1. a shorted capacitor of polar (Pca21) Hf0.5Zr0.5O2 (001) between O-ended RuO2(100) electrodes, 8 cation planes thick, ordered alloy, rutile RuO2 strained to fit the film, abrupt single-domain model, polarization counted from cubic fluorite, with 1/2 O removed for each outermost cation at its top interface, polarized toward the top interface, polarity named as it started: PBEsol on r²SCAN+rVV10 geometries (remark: not checked against measurements; the film didn't stay uniform, so its phase and any polarization are only the starting ones; the relaxation didn't fully converge; an electrode reconstructed; an energy is sensitive to spin; the reference film became distorted at an interface; includes any change in the interface's reconstruction) energy relative to the stoichiometric interface (O2 reference at 0 K, uncorrected) 3.17 eV per O removed
2. ferroelectric orthorhombic (Pca2_1) Hf0.5Zr0.5O2(111) sandwiched between short-circuited Pt(111) electrodes, 6 cation planes thick, ordered alloy, fcc Pt strained to fit the film, abrupt single-domain model, polarization counted from cubic fluorite, with 1/2 O removed for each outermost cation at its top interface, polarized toward the top interface: r²SCAN+rVV10 (remark: not checked against measurements; an electrode reconstructed; an electrode reconstructed in the reference capacitor; includes any change in the interface's reconstruction) energy relative to the stoichiometric interface (O2 reference at 0 K, uncorrected) 2.72 eV per O removed
3. short-circuited TiN(111)/ZrO2(001)/TiN(111) capacitor with a polar Pca2_1 film and Ti-terminated electrodes, 8 cation planes thick, rock-salt TiN strained to fit the film, abrupt single-domain model, polarization counted from cubic fluorite, with 1 O removed for each outermost cation at its top interface, polarized away from the top interface: spin-polarized r²SCAN+rVV10 on geometries relaxed without spin (remark: not checked against measurements; includes any change in the interface's reconstruction) energy relative to the stoichiometric interface (O2 reference at 0 K, uncorrected) 5.67 eV per O removed
4. orthorhombic (Pca2_1) HfO2(001) ferroelectric capacitor with Mo(110) electrodes at zero bias, 8 cation planes thick, bcc Mo strained to fit the film, abrupt single-domain model, polarization counted from cubic fluorite, with 1/2 O removed for each outermost cation at its top interface, polarized away from the top interface: PBEsol on r²SCAN+rVV10 geometries (remark: not checked against measurements; includes any change in the interface's reconstruction) energy relative to the stoichiometric interface (O2 reference at 0 K, uncorrected) 4.25 eV per O removed